Calculations on monoclinic AgSe2O5 (space group No. 15) with r2SCAN+rVV10 shifted to the HSE06 gap yield a direct absorption at 589 nm of 32 per μm.
With r²SCAN, we obtain for 193Ir Mössbauer spectroscopy of tetragonal ZnIrCa2N (space group No. 123) a quadrupole splitting (Ir) of -6.86 mm/s, a field gradient Vzz (Ir) of -44.5 ×10²¹ V/m² and a field gradient's asymmetry (Ir) of 0.00.
Calculations on NiAl(110) on TaN-ended Ta2N(11−21) (ε-Fe2N structure) with r2SCAN+rVV10 yield a contact angle of 47 degrees.
With r2SCAN+SOC, we obtain for tetragonal PdRh9Cr2 (space group No. 123) an orbital moments (spins along c, Cr) of 0.010 μB, an orbital moments (spins along c, Pd) of 0.013 μB, an orbital moments (spins along a, Cr) of 0.009 μB and an orbital moments (spins along a, Pd) of 0.018 μB.
With r²SCAN, we obtain for tetragonal IrRuLaSi2 (space group No. 119) a field gradient Vzz (Ru) of 0.70 ×10²¹ V/m².
Calculations on holes in tetragonal Ni2WC8N8 (space group No. 140) with r2SCAN+SOC (remark: The undoped crystal's own electrons and holes change the coefficient by 10 μV/K or more up to 10¹⁸ per cm³ at 900 K, and the second set's often at heavier doping and lower temperature too. Those values hang on the gap, and on giving electrons and holes the same relaxation time. r2SCAN usually makes a gap too narrow) yield a Seebeck coefficient at 300 K (doping 1e+21 per cm³) of 37 μV/K.
Calculations on cubic Ni2RbF6 (space group No. 227) with r²SCAN yield a Curie temperature of 233 K, a mean field temperature of 313 K, a Curie Weiss temperature of 313 K, a magnon bandwidth of 152 meV, a spin wave stiffness of 340 meV Å² and an exchange stiffness of 3.2 pJ/m.
Calculations on tetragonal Pt6MnSc (space group No. 123) with r2SCAN+SOC yield an orbital moments (spins along c, Sc) of 0.012 μB, an orbital moments (spins along c, Mn) of 0.026 μB, an orbital moments (spins along [110], Sc) of 0.009 μB and an orbital moments (spins along [110], Mn) of 0.025 μB.
With HSE06, we obtain for a S atom occupying a Ge lattice site in zinc-blende GeSi (remark: further charges may be stable) a zero phonon line (hole capture at charge 0) of 0.76 eV, a relaxation energy (hole capture at charge 0) of 0.07 eV, an emission peak if radiative (hole capture at charge 0) of 0.68 eV and an emission width at 300 K (hole capture at charge 0) of 0.15 eV.
Calculations on Nb on Ti's site in Ba4TiN4 (space group P-1) with r2SCAN with HSE06 band edges (remark: further charges may be stable) yield a transition level above valence band (+1/0) of 1.66 eV and a transition level below conduction band (+1/0) of 0.02 eV.
Calculations on tetragonal Zn3Pd12Mn (space group No. 123) with r2SCAN+SOC yield a magnetic anisotropy constant of -0.019 MJ/m³ and a magnetic anisotropy energy of -0.028 meV per magnetic atom.
Calculations on a Fe atom occupying a Bi lattice site in monazite-type BiPO4 (space group No. 14) (growth conditions most conducive to defect formation) with r2SCAN with HSE06 band edges yield a formation energy with Fermi level in mid gap of 1.45 eV.